Calculated properties

Q: What does DFT-PBEsol give for the (100) surface of LaCu2P2 (P4/nmm) (6.3 Å film)?
A: The WF is 3.8 eV.

Task: estimate the r2SCAN+rVV10 result for Se at the Ag position in monoclinic AgNCO (P2₁/m) (1 in every 8 substituted).
Answer: lattice constant a 3.234 Å, lattice parameter b 6.105 Å, unit-cell edge length c 5.810 Å, average distance from the dopant site to its 2 nearest neighbors 2.125 Å and per-atom volume change ΔV/V0 2.268 %

Task: estimate the DFT (r2SCAN) result for Re at the Ta position in M-YTaO₄ (C2/c) (1 in every 4 substituted).
Answer: net magnetic moment of the simulation cell (spin only) 2 μB and highest spin moment of any atom 0.983 μB

Task: estimate the SevenNet-0 (machine-learned potential) result for O substituting for N (site 1 of 2) in Y5ZrN6 (C2/m) (1 in 18).
Answer: substitution energy E_sub -2.5 eV